Calculated properties

Si in Fd-3m, in shear on (111) along [-1-12], other stresses relaxed | PBEsol (remark: the same calculation in r2SCAN missed its lab check; in r2SCAN an instability sets in before the peak) | τ_ideal (true shear stress, first peak) 10.8 GPa